hydrogen interstitial near the heterointerface of an amorphous Al2O3 film on amorphous InGa3Zn2O8, d = 1.9 Å from interface 1 into a-Al2O3, bonding: 1 O (q = +1), 1 Ga (q = -1), EF = VBM of a-InGa3Zn2O8, reference: molecular H2
functional: HISS
remark: one site in one model; not checked against measurements
E^f (q = +1): -3.62 eV

isolated neutral H–Al diatomic system, lowest state found, a positive value means Al is the positive end of the dipole
functional: scalar-relativistic r²SCAN
dipole moment at a separation of 0.05 Å: -0.03 D
dipole moment at a separation of 0.07 Å: -0.03 D
dipole moment at a separation of 0.1 Å: -0.04 D
dipole moment at a separation of 0.125 Å: -0.06 D
dipole moment at a separation of 0.15 Å: -0.09 D
dipole moment at a separation of 0.2 Å: -0.13 D

clean Cu(111), reaction C6H13S* + H2 → HexSH + H* at a full inhibitor layer of hexanethiol (bound by HexSH → C6H13S* + ½ H2; 6.1 per nm²), 1.48 nm² periodic slab model
functional: r²SCAN+rVV10
H–S separation at the saddle point for the bond that forms: 1.74 angstrom
interatomic H–H distance at the TS for a bond that breaks: 0.98 angstrom
S-Cu interatomic distance at the TS geometry (min. of 3 bonds broken in the reaction): 2.32 angstrom
longest of the 3 scissile S–Cu bond lengths in the TS geometry: 3.29 angstrom
lower bound on the imaginary frequency of the transition state: 745 1/cm
ΔZPE‡ relative to the separated reactants: 0.03 eV

Cr-doped, O-deficient tetragonal ZrO2 (P42/nmc) with Cr on 18.8% of cation sites and compensating vacancies on 4.69% of O sites, fully relaxed, single Zr26Cr6O61 SQS
functional: HSE06
remark: not checked against measurements; the tetragonal cell is distorted, and is tetragonal only on average
calculated band gap (counting any defect levels): 3.6 eV

5-layer stack of WSe2 in AbA BcB CaC BcB CaC stacking, sites labeled bottom to top, uppercase for anions and lowercase for cations
functional: optB86b-vdW
remark: not checked against measurements
absolute VBM position (referenced to the vacuum above): -5.078 eV
CBM energy referenced to the top-surface vacuum level: -3.995 eV

O2 occupying one Se site in an unsupported 1T-phase ZrSe2 monolayer
functional: r²SCAN+rVV10 with spin–orbit coupling
remark: a shallow level, mostly set by the cell's size; depends on the cell's size; one charge is never the lowest in HSE06 (negative U); such values missed their lab check
(-/2-) defect level above the top of the valence band: 0.40 eV
(-/2-) defect level below the bottom of the conduction band: 0.29 eV
(-1/-2) charge transition level relative to the vacuum level: -5.44 eV

α-quartz SiO2(0001) with 9.7 geminal silanols per nm², Sn atom (in C8H26N4Sn; bonded to 4 N, and to O of the surface) of reacted Sn(NMe2)4 (turned into C8H26N4Sn (with H2 from the slab, on O)), coverage 0.70 per nm²
functional: PBEsol ΔSCF on r²SCAN+rVV10 geometries
remark: its lab check passed, but had no case like this; its calibration, in a metal, may not carry over; other products may be lower
Sn 3d5/2 binding energy (referenced to the vacuum level of the adsorbate-free surface, calibrated to one measured line): 492.71 eV

gas-phase dissociative electron attachment e⁻ + Zr(OMe)4 → Zr(OMe)3 + OCH3⁻
functional: ωB97M-V//ωB97X-D3(BJ)
remark: not checked against measurements
thermochemical onset at 0 K: 3.35 eV

solid Zr(C8H13O3)4 (C8H13O3 has SMILES CC([O-])=CC(=O)OC(C)(C)C), molecular crystal, space group I41/a, 2 formula units per primitive cell
functional: rev-vdW-DF2
mass density: 1.337 g/cm³
lattice constant a: 18.299 Å
lattice constant c: 10.680 Å
lowest optical phonon frequency ω_opt(Γ): 25 1/cm

o-Hf0.5Zr0.5O2(100) on a-SiO2, Zr atom (bonded to 7 O at 2.03 to 2.26 Å; 6.3 Å into the orthorhombic Hf0.5Zr0.5O2 from the interface) in a stack
functional: r²SCAN ΔSCF on HSE06 geometries
remark: atoms' shifts narrowly missed their lab check; one small model of the interface; the alloy is an ordered stand-in
Zr 3d BE shift (vs. mean line inside orthorhombic Hf0.5Zr0.5O2): 0.07 eV

gas-phase dissociative electron attachment e⁻ + InMe2(OtBu) → InMe(OtBu)⁻ + CH3
functional: B2GP-PLYP-D3(BJ)//ωB97X-D3(BJ)
remark: not checked against measurements
thermochemical onset at 0 K: 0.80 eV

ZrO2(-111) (monoclinic, clean surface), surface Zr atom (bonded to 6 O, and to O of the adsorbate; 0.8 Å below the adsorbate-free surface's top heavy atom; one of 2 alike) beside reacted H2O2 (split into HO2 (on Zr) and H (on O)), surface coverage 0.75 nm⁻²
functional: r²SCAN ΔSCF on r²SCAN+rVV10 geometries
remark: its lab check passed, but had no case like this; other products may be lower; less sure for a transition metal in a compound
Zr 3d5/2 CLS relative to the substrate component: -0.06 eV
ΔBE_initial(Zr 3d5/2) vs. substrate peak: -0.19 eV
final-state term of ΔEB(Zr 3d5/2) relative to the substrate peak: 0.13 eV

bond scission of adsorbed BNB that gives BN* and B* on ruthenium (0001)
functional: optB88-vdW//rev-vdW-DF2
remark: not checked against measurements
ΔEr (each adsorbed species calculated separately): 0.65 eV

cobalt metal [Fm-3m], bound vacancy–nitrogen pair, FM, equilibrium vacancies, p(NH3) = p(H2) = 1 bar, compound formation neglected
functional: PBEsol on rescaled RPBE geometries
remark: not checked against measurements
log₁₀ solubility of N (N/host atomic ratio) at 100 °C: -27.9
log₁₀ solubility of N (N/host atomic ratio) at 400 °C: -14.6
log₁₀ solubility of N (N/host atomic ratio) at 800 °C: -8.2

tungsten monocarbide [P-6m2]
functional: PBEsol on r²SCAN geometries
formation enthalpy (against diamond): -0.2 eV/atom

InGaZnO4 with an amorphous structure, Ga atom (bonded to 5 O at 1.86 to 1.96 Å), defect-free quenched configuration #6
functional: r2SCAN
remark: such values missed their lab check; a learned potential made the glass
quadrupole interaction constant C_Q of the ⁷¹Ga nucleus: 11.3 MHz
asymmetry parameter η of the electric field gradient tensor: 0.26

gaseous TiF4(CO)
functional: PBE0-D3(BJ)
total dipole moment: 1.87 D
HOMO eigenvalue: -11.46 eV
calculated HOMO–LUMO gap: 8.63 eV
zero-point vibrational energy: 42.5 kJ/mol
standard molar entropy at 298 K: 387 J/(mol K)
harmonic IR peak position of the most intense band: 790 1/cm

orthorhombic (Pca2_1) Hf0.5Zr0.5O2(001) ferroelectric capacitor with Mo(110) electrodes at zero bias, 8 cation planes thick, ordered alloy, bcc Mo strained to fit the film, abrupt single-domain model, polarization counted from cubic fluorite, with W in place of all the outermost cations and 1 O added for each outermost cation at its top interface, polarized away from the top interface
functional: r²SCAN+rVV10
remark: the same calculation in HSE06 missed its lab check; the film became distorted at an interface
n-type SBH (polarization away from the interface): 2.24 eV
EC − EF at the interface that the polarisation points towards: 1.47 eV
p-type Schottky barrier with polarisation pointing away from the interface: 2.39 eV
depth of the valence-band maximum below the electrode Fermi level (P toward the interface): 3.16 eV

HfO2:Y (Pca2₁, Y on 6.25% of cation sites, 1.56% of O sites vacant for charge balance), dopants filling adjacent (010) cation planes in turn, fully relaxed Hf30Y2O63 supercell
functional: HSE06 on r²SCAN+rVV10 geometries
remark: not checked against measurements
calculated band gap (counting any defect levels): 5.0 eV

Si-terminated MoSi2(10-11) slab (hexagonal bulk structure) with HCN adsorbed
functional: optB88-vdW//rev-vdW-DF2
remark: the same calculation in rev-vdW-DF2 missed its lab check
energy of adsorption (negative = exothermic): -2.04 eV
formation energy (gas-phase references: CH4, NH3, H2): 1.06 eV

monolayer NbOCl2 in the NbOI2 structure, in a form that is antipolar, with alternate rows of cells reversed, on the polar form's lattice
functional: r2SCAN
remark: not checked against measurements
relative energy (polar phase set to zero): 0.4 meV per 8-atom cell

zinc-blende indium monophosphide, I_P, q = +2, defect density 1×10²⁰ cm⁻³, without phonon-carrier scattering
functional: r²SCAN + T-matrix and Boltzmann transport
remark: this method missed its lab check on dopants that give free carriers; the defect's scattering is probably a little low
mean defect scattering rate of 0.5 THz phonons: 0.12 ns⁻¹
mean defect scattering rate of 1 THz phonons: 5.2 ns⁻¹
mean defect scattering rate of 1.5 THz phonons: 110 ns⁻¹
mean defect scattering rate of 2 THz phonons: 65 ns⁻¹
mean defect scattering rate of 3 THz phonons: 80 ns⁻¹

non-crystalline Ga-Zn oxide of metal composition Ga:Zn = 1:1, Zn atom (neighbours O at 1.88, 2.03, 2.03 and 2.06 Å; H at 2.00 Å; nearest metal Ga at 2.78 Å; 2.0 Å from the defect) at interstitial H (charge 0; as H on metal; nearest metals Zn at 1.7 Å, Zn at 2.0 Å, Ga at 3.0 Å, Ga at 3.1 Å and Ga at 3.1 Å)
functional: LAK on r²SCAN geometries
remark: a learned potential made the glass; this form is never the stable one in HSE06
Ns↑ − Ns↓ in the atom's PAW sphere: -0.008 electrons
p component of the local spin magnetization in the PAW sphere: -0.004 electrons
d-projected spin population within the atomic PAW sphere: 0.053 electrons

gas-phase electron-impact dissociative ionization e + AlH(AsH3) → Al(AsH3)⁺ + H + 2e
functional: r²SCAN-D4//ωB97X-D3(BJ)
remark: not checked against measurements; the neutral has a lower form
thermochemical onset at 0 K: 8.50 eV